Simulation summary

formula	system	functional	remark	result
tetragonal P42/nmc ZrO₂ with Ca substituting 3.12% of the cation sites and charge-compensating vacancies on 1.56% of the O sites	epitaxially strained to the (111) plane of the polar phase at -1% biaxial strain, in its own lowest-energy orientation, single Zr₃₁CaO₆₃ SQS	r2SCAN	the same calculation in r2SCAN+rVV10 missed its lab check	average clamped static dielectric constant 56.7; zero-frequency out-of-plane permittivity, strain-clamped, with the fourfold axis roughly 55° from the film normal 73.3; lowest eigenvalue of the clamped static dielectric tensor 19.7; intermediate principal low-frequency dielectric constant at constant strain, ionic plus electronic 52.8; largest eigenvalue of the static dielectric tensor at fixed strain 97.7
Zr-doped CaTiO₃ perovskite (2 Zr replacing Ti per 8 f.u.)	one special quasirandom structure, stress-free geometry, space group P1, pseudocubic a ≤ b ≤ c, mechanically clamped single domain at 0 K	PBEsol	the same calculation in r2SCAN+rVV10 missed its lab check; a very soft mode makes the permittivity uncertain along one axis; functionals give different space groups; the cell is polar, so this may be a frozen ferroelectric's response; r2SCAN+rVV10 overestimates undoped CaTiO3's permittivity	average total (electronic + ionic) dielectric constant 223; static dielectric constant ε0 in the a direction 488; static dielectric constant along b 88.2; static dielectric constant along c 93.4
P42/nmc ZrO₂ containing 6.25 cation% Y, 6.25 cation% Ga and compensating vacancies on 3.12% of O sites	zero pressure, one Zr₂₈Y₂Ga₂O₆₂ SQS	r2SCAN	the same calculation in r2SCAN+rVV10 missed its lab check	average clamped static dielectric constant 32.0; lowest eigenvalue of the clamped static dielectric tensor 28.7; intermediate principal low-frequency dielectric constant at constant strain, ionic plus electronic 30.5; largest eigenvalue of the static dielectric tensor at fixed strain 36.9
perovskite SrTiO₃ supercell of 8 formula units with 1 Sr replaced by Ti and another 1 Sr removed	most favorable arrangement found, cell and ions relaxed, space group P1, pseudo-cubic axes with a ≤ b ≤ c, monodomain fixed-strain response at 0 K	r2SCAN+rVV10 with PBEsol's Born charges and ε∞	this method missed its lab check; functionals give different space groups; the cell is polar, so this may be a frozen ferroelectric's response; omits the quantum motion that keeps real SrTiO3 non-polar	average total (electronic + ionic) dielectric constant 59.4; static dielectric constant ε0 in the a direction 96.1; static dielectric constant along b 56.4; static dielectric constant along c 25.8
tetragonal (P42/nmc) ZrO2 with Si on 6.25% of the cation sites	clamped to the polar phase's (001) plane at 0% biaxial strain, in its own lowest orientation, one quasi-random Zr30Si2O64 cell	LDA	the same calculation in r2SCAN+rVV10 missed its lab check; the tetragonal cell is distorted, and is tetragonal only on average	average clamped static dielectric constant 32.4; out-of-plane static dielectric constant (constant strain, c axis in plane) 36.9; lowest eigenvalue of the clamped static dielectric tensor 19.8; intermediate principal low-frequency dielectric constant at constant strain, ionic plus electronic 33.5; largest eigenvalue of the static dielectric tensor at fixed strain 44.0
Gd-substituted polar orthorhombic HfO₂ with Gd on 6.25% of cation sites and 1.56% of the O sites vacant to compensate it	(001)-oriented film at +2% biaxial strain, single Hf₃₀Gd₂O₆₃ special quasirandom structure	LDA	not checked against measurements	average clamped static dielectric constant 23.4; out-of-plane static dielectric constant at fixed strain 23.4; ε∞ (mean) 5.10; static relative permittivity εr along the long axis a at constant strain 20.5; ε22^S (static) 26.1; ε33^S (static, polar axis c) 23.4
tetragonal P42/nmc Hf₀.₅Zr₀.₅O₂ with Sb substituting 12.5% of the cation sites and charge-compensating vacancies on 3.12% of the O sites	zero pressure, one Hf₁₄Zr₁₄Sb₄O₆₂ SQS	LDA	the same calculation in r2SCAN+rVV10 missed its lab check; the tetragonal cell is distorted, and is tetragonal only on average	average clamped static dielectric constant 40.0; lowest eigenvalue of the clamped static dielectric tensor 26.9; intermediate principal low-frequency dielectric constant at constant strain, ionic plus electronic 36.2; largest eigenvalue of the static dielectric tensor at fixed strain 56.8
tetragonal (P42/nmc) Hf0.5Zr0.5O2 with Ca on 3.12% of the cation sites and compensating vacancies on 1.56% of the O sites	clamped to the polar phase's (111) plane at 0% biaxial strain, in its own lowest orientation, one quasi-random Zr16Hf15CaO63 cell	LDA	the same calculation in r2SCAN+rVV10 missed its lab check; functionals disagree widely	average clamped static dielectric constant 44.1; zero-frequency out-of-plane permittivity, strain-clamped, with the fourfold axis roughly 55° from the film normal 46.5; lowest eigenvalue of the clamped static dielectric tensor 20.7; intermediate principal low-frequency dielectric constant at constant strain, ionic plus electronic 50.5; largest eigenvalue of the static dielectric tensor at fixed strain 61.0
ZrO₂ in the tetragonal P42/nmc phase	εxx = εyy = 0% referred to the polar phase's (001) plane, this phase's own lowest-energy orientation	r2SCAN	the same calculation in r2SCAN+rVV10 missed its lab check	average clamped static dielectric constant 59.6; out-of-plane static dielectric constant (constant strain, c axis in plane) 81.7; lowest eigenvalue of the clamped static dielectric tensor 17.7; intermediate principal low-frequency dielectric constant at constant strain, ionic plus electronic 79.5; largest eigenvalue of the static dielectric tensor at fixed strain 81.7
monoclinic P21/c ZrO₂ doped with 25% Sn on the cation sites	zero pressure, one Zr₂₄Sn₈O₆₄ SQS	PBEsol	-	average clamped static dielectric constant 21.0; lowest eigenvalue of the clamped static dielectric tensor 16.5; intermediate principal low-frequency dielectric constant at constant strain, ionic plus electronic 20.9; largest eigenvalue of the static dielectric tensor at fixed strain 25.6
Hf₀.₅Zr₀.₅O₂ in the tetragonal P42/nmc phase	epitaxially strained to the (011) plane of the polar phase at -2% biaxial strain, in its own lowest-energy orientation, single Hf₁₆Zr₁₆O₆₄ SQS	r2SCAN	the same calculation in r2SCAN+rVV10 missed its lab check; the tetragonal cell is distorted, and is tetragonal only on average; functionals disagree widely	average clamped static dielectric constant 24.3; out-of-plane static dielectric constant (constant strain, c axis in plane) 25.2; lowest eigenvalue of the clamped static dielectric tensor 19.4; intermediate principal low-frequency dielectric constant at constant strain, ionic plus electronic 25.2; largest eigenvalue of the static dielectric tensor at fixed strain 28.3
Sc-substituted polar orthorhombic Hf₀.₅Zr₀.₅O₂ with Sc on 6.25% of cation sites and 1.56% of the O sites vacant to compensate it	(111)-oriented film at -2% biaxial strain, single Hf₁₅Zr₁₅Sc₂O₆₃ special quasirandom structure	PBEsol	not checked against measurements	average clamped static dielectric constant 22.9; out-of-plane static dielectric constant at fixed strain 23.7; ε∞ (mean) 5.29; static relative permittivity εr along the long axis a at constant strain 20.0; ε22^S (static) 24.1; ε33^S (static, polar axis c) 24.6
polar orthorhombic (Pca21) Hf0.5Zr0.5O2 with Sb on 18.8% of the cation sites and compensating vacancies on 4.69% of the O sites	stress-free, one quasi-random Hf13Zr13Sb6O61 cell	r2SCAN	-	average clamped static dielectric constant 26.0; static relative permittivity εr along the long axis a at constant strain 23.3; ε22^S (static) 27.3; ε33^S (static, polar axis c) 27.6
rutile TiO2 with 2 La for Ti and 1 O vacancy in 8 formula units	lowest arrangement found, (001) film at -2% biaxial strain, space group P1, the ideal rutile cell's axes a ≤ b, single domain at 0 K and fixed strain	r2SCAN+rVV10 with PBEsol's Born charges and ε∞	this method missed its lab check; the rutile cell is partly reconstructed; undoped rutile TiO2 comes out much too soft	average total (electronic + ionic) dielectric constant 22.4; static εr perpendicular to the film surface 25.8; static dielectric constant ε0 in the a direction 20.4; static dielectric constant along b 20.8; static dielectric constant along c 26.0
tetragonal polymorph of HfO₂ (P42/nmc) with 6.25% of its cation sites taken by Y and 6.25% by Nb	zero pressure, one Hf₂₈Y₂Nb₂O₆₄ SQS	r2SCAN+rVV10	this method missed its lab check; the tetragonal cell is distorted, and is tetragonal only on average; the cell is held, and may deform if free	average clamped static dielectric constant 50.1; lowest eigenvalue of the clamped static dielectric tensor 20.3; intermediate principal low-frequency dielectric constant at constant strain, ionic plus electronic 57.6; largest eigenvalue of the static dielectric tensor at fixed strain 72.2
Y-Nb co-doped m-HfO₂ (P21/c), 3.12 cat% Y and 3.12 cat% Nb	zero pressure, one Hf₃₀YNbO₆₄ SQS	LDA	-	average clamped static dielectric constant 17.9; lowest eigenvalue of the clamped static dielectric tensor 14.5; intermediate principal low-frequency dielectric constant at constant strain, ionic plus electronic 18.6; largest eigenvalue of the static dielectric tensor at fixed strain 20.6
Ge-Ti co-doped m-Hf₀.₅Zr₀.₅O₂ (P21/c), 6.25 cat% Ge and 6.25 cat% Ti	zero pressure, one Hf₁₄Zr₁₄Ge₂Ti₂O₆₄ SQS	LDA	-	average clamped static dielectric constant 20.1; lowest eigenvalue of the clamped static dielectric tensor 16.5; intermediate principal low-frequency dielectric constant at constant strain, ionic plus electronic 20.7; largest eigenvalue of the static dielectric tensor at fixed strain 23.0
monoclinic (P21/c) Hf0.5Zr0.5O2 with Al on 6.25% of the cation sites, Si on 3.12% of the cation sites and compensating vacancies on 1.56% of the O sites	stress-free, one quasi-random Zr15Hf14Al2SiO63 cell	HSE06	-	average clamped static dielectric constant 17.6; lowest eigenvalue of the clamped static dielectric tensor 15.3; intermediate principal low-frequency dielectric constant at constant strain, ionic plus electronic 17.9; largest eigenvalue of the static dielectric tensor at fixed strain 19.7
Sc- and Ta-codoped o-ZrO₂ (Pca2₁), Sc at 12.5% and Ta at 12.5% of the cation sublattice	zero pressure, one Zr₂₄Sc₄Ta₄O₆₄ SQS	LDA	-	average clamped static dielectric constant 24.8; static relative permittivity εr along the long axis a at constant strain 21.8; ε22^S (static) 27.2; ε33^S (static, polar axis c) 25.5
rutile-type TiO₂–SnO₂ superlattice with (100) interfaces	2 and 2 cation planes in turn, stress-free, space group Pc, the ideal rutile cell's axes, single domain at 0 K and fixed strain	r2SCAN+rVV10 with PBEsol's Born charges and ε∞	this method missed its lab check; the cell is polar, so this may be a frozen ferroelectric's response; undoped rutile TiO2 comes out much too soft	average total (electronic + ionic) dielectric constant 34.7; static dielectric constant perpendicular to the layers 20.8; static dielectric constant ε0 in the a direction 20.8; static dielectric constant along b 31.5; static dielectric constant along c 52.0
Y- and Ta-codoped o-Hf₀.₅Zr₀.₅O₂ (Pca2₁), Y at 6.25% and Ta at 6.25% of the cation sublattice	(001)-oriented film at +2% biaxial strain, single Hf₁₄Zr₁₄Y₂Ta₂O₆₄ special quasirandom structure	PBEsol	not checked against measurements	average clamped static dielectric constant 27.8; out-of-plane static dielectric constant at fixed strain 27.6; ε∞ (mean) 5.32; static relative permittivity εr along the long axis a at constant strain 23.1; ε22^S (static) 32.6; ε33^S (static, polar axis c) 27.6
rutile TiO₂ supercell (16 formula units) with 1 Sn substituting for Ti	stress-free, space group Fmmm, the ideal rutile cell's axes a ≤ b, single domain at 0 K and fixed strain	LDA	the same calculation in r2SCAN+rVV10 missed its lab check; functionals disagree over twofold along one direction; functionals disagree on whether it's polar; undoped rutile TiO2 comes out much too soft	average total (electronic + ionic) dielectric constant 289; static dielectric constant ε0 in the a direction 252; static dielectric constant along b 252; static dielectric constant along c 362
Y-substituted polar orthorhombic HfO₂ with Y on 6.25% of cation sites and 1.56% of the O sites vacant to compensate it	(001)-oriented film at -3% biaxial strain, single Hf₃₀Y₂O₆₃ special quasirandom structure	r2SCAN+rVV10	not checked against measurements	average clamped static dielectric constant 19.4; out-of-plane static dielectric constant at fixed strain 21.6; ε∞ (mean) 4.70; static relative permittivity εr along the long axis a at constant strain 17.0; ε22^S (static) 19.7; ε33^S (static, polar axis c) 21.6
Ca-substituted polar orthorhombic HfO₂ with Ca on 6.25% of cation sites and 3.12% of the O sites vacant to compensate it	(111)-oriented film at 0% biaxial strain, single Hf₃₀Ca₂O₆₂ special quasirandom structure	r2SCAN	not checked against measurements	average clamped static dielectric constant 21.3; out-of-plane static dielectric constant at fixed strain 21.8; ε∞ (mean) 4.58; static relative permittivity εr along the long axis a at constant strain 19.2; ε22^S (static) 22.2; ε33^S (static, polar axis c) 22.6